First-principles data

Crystal; Case; Functional; Remark; Result
bare W(110) surface; "Mo(CO)6 adsorbed on a full inhibitor layer of benzenethiol (bound by PhSH → C6H5S* + ½ H2; 2.0 per nm²), less one molecule per cell,, in-plane cell area 1.48 nm²"; r2SCAN+rVV10; the adsorbed molecule has taken so much charge that it has all but reacted; "shortest carbon–tungsten distance, from the molecule to the surface 1.99 Å; precursor Mo height above the top non-hydrogen atom of the undisturbed layer 0.3 Å; Bader charge of the adsorbate -3.27 e"
bare Cu(111) surface; "HfCl4 adsorbed on a full inhibitor layer of thiophene (bound by thiophene → C4H3S* + ½ H2; 4.7 per nm²), 1.48 nm² slab cell, gas phase at 10 Pa"; transition-state theory on rev-vdW-DF2//r2SCAN+rVV10; "not checked against measurements; with estimated vibrations"; common logarithm of the fraction of sites occupied by the intact molecule at equilibrium at 250 °C, disregarding reactions -10.0
dried amorphous SiO2, with strained, exposed Si and 1.4 free OH per nm²; "reaction [C4H9S]* + Ru(tmm)(CO)3 → [C4H9S]Ru(tmm)(CO)2* + CO (Ru(tmm)(CO)3 = tricarbonyl(trimethylenemethane)ruthenium) at a full inhibitor layer of butanethiol (bound by BuSH → C4H9S* + H*; 0.7 per nm²), 1.45 nm² cell"; r2SCAN+rVV10; "not checked against measurements; one patch of a glass that a learned potential made; the slab has a lower form"; "reaction energy with the products still adsorbed, referenced to the separated reactants 0.25 eV; overall reaction energy, separated reactants to separated products 0.46 eV"
a-HfO2 surface covered with fluorine at 6.7 atoms/nm²; "MoCl5 adsorbed on a full inhibitor layer of butanethiol (bound by BuSH + F* → C4H9S* + HF; 4.2 per nm²), less one molecule per cell,, in-plane cell area 1.19 nm²"; rev-vdW-DF2//r2SCAN+rVV10; "not checked against measurements; one patch of a glass that a learned potential made; the slab has a lower form"; molecular E_ads, negative for exothermic adsorption -0.90 eV